Calculated properties

| Formula | Symmetry | Case | Functional | Remark | Result |
|---|---|---|---|---|---|
| Ni2GaGeO6 | R3 | neutral Ga vacancy, 40-atom cell, from the pure elements | r2SCAN | doubtful | formation energy E_f 5.9 eV |
| Ti4WRu3 | P4/mmm | (110) surface, 6.5 Å film | HSE06 | doubtful: it includes the strain energy of another functional's geometry | surface energy σ 3.1 J/m^2 |
| NiCrSrP2 | No. 119 | - | PBEsol | - | C33 95.28 GPa; C44 47.14 GPa; polycrystalline Poisson's ratio ν (Hill average) 0.250; longitudinal sound speed in the polycrystalline material 5.583 km s⁻¹; shear sound speed (polycrystalline) 3.223 km s⁻¹; θ_D^el 417.2 K |
| ordered Sb2Se0.5Te2.5 | No. 44 | (100) facet, 4.3 Å thick film | r2SCAN | - | work function 4.1 eV |
| CrSeI | No. 11 | 2D sheet, 1 layer thick | PBEsol+DMFT | - | maximum dynamically screened moment of a d shell in the paramagnetic state 3.299 μ_B; largest instantaneous d-electron local moment 3.498 μ_B |
| InGeBr3 | No. 148 | - | r2SCAN | - | directionally averaged hole effective mass (harmonic mean) 0.438 m_0 |
| InPt6Cr | No. 123 | manganese at the chromium position, substitution level 1/4 | BEEF-vdW | - | density of states within about 0.4 eV of the Fermi energy 0.892 states/eV per atom; spin polarization near the Fermi level 35.48 %; net magnetic moment of the simulation cell (spin only) 12.25 μ_B; maximum local spin moment 3.867 μ_B |
| Al2Ga2Mg | No. 139 | (100) facet, 4.1 Å thick film | r2SCAN+SOC | doubtful | density of states within about 0.2 eV of the Fermi energy 0.343 states/eV per atom |
| NiRh2Mo | No. 38 | - | MACE-MPA-0 (machine-learned potential) | - | V/N 14 Å³/atom |
| PtNiCu2Al6 | P3m1 | Si substituting for Al (site 6 of 6), 1 in 24 | PBEsol | - | substitution energy E_sub 0.7 eV |
| Mg2In3MnS8 | R-3m | neutral Mg vacancy, 28-atom cell | r2SCAN | - | mean radial displacement of the defect's first coordination shell (positive outward) 0.011 Å; maximum atomic displacement in the host lattice 0.121 Å |
| Zn2Cu2MgSr | No. 164 | - | PBEsol | - | lowest zone-center optical phonon frequency (negative if imaginary) 88.47 cm⁻¹ |